Calculated properties

r2SCAN+rVV10 run on BiSnAsTe (space group R-3m, #166) finished: mass density = 7.63 g/cm^3, signed distance to the hull of all other phases (positive above) = 25 meV/atom, cohesive energy of the solid = 3.03 eV/atom, DOS at EF = 0.03 per eV per atom
r2SCAN+U run on V2O5 (space group I2_13, #199) finished: mass density = 1.54 g/cm^3, signed distance to the hull of all other phases (positive above) = 74 meV/atom [observed: V2O5 (Pmmn): density 3.357 g/cm³]